We ran G0W0@ωB97X-D3(BJ)//ωB97X-D3(BJ) on gaseous IrCp(CO)(NMe3) (name: carbonyl(cyclopentadienyl)(trimethylamine)iridium) (remark: not checked against measurements) and found that its binding energy of occupied level 25, counted from the highest, with levels of like energy grouped is 26.8 eV, its binding energy of occupied level 26, counted from the highest, with levels of like energy grouped is 29.5 eV and its binding energy of occupied level 27, counted from the highest, with levels of like energy grouped is 32.4 eV.
When gaseous Ga(EtCp)Me (name: (ethylcyclopentadienyl)(methyl)gallium) is calculated with G0W0@ωB97X-D3(BJ)//ωB97X-D3(BJ) (remark: not checked against measurements), the binding energy of occupied level 25, counted from the highest, with levels of like energy grouped is 25.3 eV and the binding energy of occupied level 26, counted from the highest, with levels of like energy grouped is 26.8 eV.